{"formula": "Sr2HfS4", "sg": "Pbam", "case": "tellurium-on-sulfur substitution (next to 2 Hf), 1 of 16 replaced", "xc": "HSE06", "remark": "doubtful: it includes the strain energy of another functional's geometry", "energy of substitution [eV]": 1.06}
{"formula": "Ni2SnSb", "sg": "Pmmn", "case": "aluminum-on-antimony substitution, 1 of 8 replaced", "xc": "HSE06", "energy of substitution [eV]": 0.12}
{"formula": "Ba4NiO6", "sg": "R-3c", "case": "neutral vacant nickel site, vs. pure elements, 44 atoms/cell", "xc": "r2SCAN", "E_f [eV]": 5.59}
{"formula": "(100) MgNiP surface", "sg": "P4/nmm", "case": "11.3 Å thin film", "xc": "r2SCAN", "average nearest-neighbour interatomic distance [Å]": 2.376, "extent of the slab's atomic coordinates along the surface normal [Å]": 9.616, "minimum interatomic distance [Å]": 2.208}
{"formula": "Rb6TeSF2", "sg": "Fm-3m", "xc": "HLE17", "electron band mass [mₑ]": 0.35}
{"formula": "CaNb2Ir2", "sg": "I4/mmm", "case": "scandium-on-niobium substitution, 1 of 10 replaced", "xc": "r2SCAN", "energy of substitution [eV]": -0.95}
{"formula": "Sc2RuSn", "sg": "P4/mmm", "xc": "LDA", "calculated energy gap [eV]": 0.00}
{"formula": "(11-20) Ba4CaTe5 surface", "sg": "R-3m", "case": "9.6 Å thin film", "xc": "MS0", "conduction band minimum below the vacuum level [eV]": 2.22}
{"formula": "Mg4Cd4S2AsTe5", "sg": "P2", "case": "middle one of the dopant pairs", "xc": "HSE06", "remark": "doubtful: it includes the strain energy of another functional's geometry", "E(pair) − E(isolated defects) [eV]": -0.029}
{"formula": "TiSiC2", "sg": "R3m", "xc": "HSE06", "calculated energy gap [eV]": 1.72}
{"formula": "Cd3Zn2Te3Se2", "sg": "Cm", "xc": "HISS", "calculated energy gap [eV]": 1.90}
{"formula": "(100) Au3Ag2In surface", "sg": "Pmmn", "case": "9.6 Å thin film", "xc": "WC", "work function Φ [eV]": 4.79}
{"formula": "Cs6Ag3AuI2", "sg": "C2", "xc": "HSE06", "mass density [g cm⁻³]": 3.704, "average nearest-neighbour interatomic distance [Å]": 3.837, "cell parameter a [Å]": 9.515, "length of lattice vector b [Å]": 16.52, "cell length c [Å]": 9.510, "lattice angle β of the conventional cell [degrees]": 109.5}
{"formula": "(101) PdAg4Zn5 surface", "sg": "P4/mmm", "case": "12.1 Å thin film", "xc": "r²SCAN+SOC", "work function Φ [eV]": 4.15}
{"formula": "Fe5Si2Ge", "sg": "I4/mmm", "xc": "PBEsol", "electronic density of states near the Fermi level (within about 0.4 eV) [states/eV per atom]": 0.665, "spin polarization ratio near the Fermi energy [%]": 25.38, "maximum local spin moment [μB]": 2.446, "MCA energy (positive for easy-axis anisotropy) [meV atom⁻¹]": -0.001, "magnetocrystalline anisotropy energy per unit volume (positive values favor an easy axis) [MJ/m³]": -0.015, "μ_orb of the most magnetic element [μB]": 0.001}
{"formula": "infinite-layer SrCuO2", "sg": "P4/mmm", "case": "Ti substituting for Cu, 1 in 8", "xc": "HSE06", "electronic density of states near the Fermi level (within about 0.4 eV) [states/eV per atom]": 0.094, "spin polarization ratio near the Fermi energy [%]": 39.55, "total magnetic moment per cell [μB]": 0.340, "maximum local spin moment [μB]": 0.620}
{"formula": "RhCoAl2", "sg": "Fm-3m", "case": "neutral rhodium-on-aluminum antisite defect, calculated in a cell of 32 atoms", "xc": "HSE06", "electronic density of states near the Fermi level (within about 0.4 eV) [states/eV per atom]": 0.278}
{"formula": "Sc3MnC3", "sg": "Cmcm", "xc": "PET-OMat-S (machine-learned potential)", "V/N [Å^3/atom]": 13.1}
{"formula": "chalcopyrite silver indium selenide", "sg": "I-42d", "case": "arsenic-on-selenium substitution, 1 of 20 replaced", "xc": "r2SCAN", "cell parameter a [Å]": 6.153, "cell length c [Å]": 11.84, "doped-site bond distance d_avg, averaged over the 4 nearest neighbours [Å]": 2.580, "volumetric strain based on volume per atom [%]": -0.217}
{"formula": "CdSe", "sg": "Fm-3m", "case": "I substituting for Se, 1 in 16", "xc": "r2SCAN", "cell parameter a [Å]": 5.726, "doped-site bond distance d_avg, averaged over the 6 nearest neighbours [Å]": 3.029, "volumetric strain based on volume per atom [%]": 2.130}
{"formula": "CdHg6SeTe4S2", "sg": "Cm", "xc": "r²SCAN+D3(BJ)-ATM+SOC", "remark": "doubtful: it includes the strain energy of another functional's geometry", "formation enthalpy [eV atom⁻¹]": -0.29}
{"formula": "In4Al2P3As3", "sg": "Pmm2", "xc": "HSE06", "calculated width of the largest electronic gap close to E_F [eV]": 1.445, "calculated energy separation between the highest filled and lowest empty states [eV]": 1.445}
{"formula": "CrNi6Sb", "sg": "P4/mmm", "case": "Fe substituting for Ni (next to 2 Cr, 8 Ni and 2 Sb), 1 in 24", "xc": "PBEsol", "remark": "doubtful", "electronic density of states near the Fermi level (within about 0.4 eV) [states/eV per atom]": 1.022, "spin polarization ratio near the Fermi energy [%]": 33.32, "total magnetic moment per cell [μB]": 7.415, "maximum local spin moment [μB]": 1.911}
{"formula": "beta-indium monoselenide", "case": "tungsten-on-selenium substitution, 1 of 16 replaced", "xc": "r²SCAN0", "total magnetic moment per cell [μB]": 2, "maximum local spin moment [μB]": 1.557}
{"formula": "Mg2VI6", "sg": "C2/m", "xc": "r²SCAN+D3(BJ)", "directionally averaged hole effective mass (harmonic mean) [mₑ]": 2.901, "maximum local spin moment [μB]": 2.794}
{"formula": "SiO2", "sg": "P212121", "case": "Au substituting for Si (site 2 of 2), 1 in 16", "xc": "LDA", "calculated width of the largest electronic gap close to E_F [eV]": 2.743, "calculated energy separation between the highest filled and lowest empty states [eV]": 0.268, "experimental value": "undoped SiO2 (quartz, P3121): band gap 9.0 eV (approximate)"}
{"formula": "Nb4AlGeC2", "sg": "P-6m2", "case": "Bi substituting for Ge, 25% Bi", "xc": "r2SCAN", "cell parameter a [Å]": 3.188, "cell length c [Å]": 13.41, "doped-site bond distance d_avg, averaged over the 6 nearest neighbours [Å]": 2.840, "volumetric strain based on volume per atom [%]": 2.080}
{"formula": "antiperovskite Cu4N", "xc": "optB86b-vdW", "electronic density of states near the Fermi level (within about 0.4 eV) [states/eV per atom]": 0.345}
{"formula": "HfNi5RuZn", "sg": "Amm2", "xc": "r2SCAN", "V/N [Å^3/atom]": 12.4}
{"formula": "(010) Ti2NiAs surface", "sg": "P2_1/m", "case": "5.4 Å thin film", "xc": "PBEsol", "electronic density of states near the Fermi level (within about 0.2 eV) [states/eV per atom]": 1.366}
{"formula": "(001) PdIn surface", "sg": "P2_13", "case": "10.4 Å thin film", "xc": "r2SCAN", "work function Φ [eV]": 4.35}
{"formula": "(100) NbNi4 surface", "sg": "Imma", "case": "7.6 Å thin film", "xc": "r2SCAN", "average nearest-neighbour interatomic distance [Å]": 2.399, "extent of the slab's atomic coordinates along the surface normal [Å]": 5.904, "minimum interatomic distance [Å]": 2.298}